Computed values

We ran transition-state theory on optB88-vdW//r2SCAN+rVV10 on the reaction Mo(CO)6 → Mo(CO)5* + CO* at a full inhibitor layer of (dimethylamino)dimethyl(octyl)silane (bound by SiMe2(nOct)(NMe2) → SiC11H26N* + CH3*; 1.3 per nm²) on bare W(110) slab (1.48 nm² cell, gas at 10 Pa) (remark: not checked against measurements; from a constrained structure, not a true saddle; the inhibitors move aside, over an unknown barrier; the rate leaves out the wait in a deeper state, so may be far too fast; the top may be a constrained point on the way into the layer; with estimated vibrations) and found that its log10 of the net turnover frequency in s⁻¹ at 150 °C, neglecting competing reactions is -0.2, its log10 of the net turnover frequency in s⁻¹ at 250 °C, neglecting competing reactions is -0.3 and its log10 of the net turnover frequency in s⁻¹ at 350 °C, neglecting competing reactions is -0.3.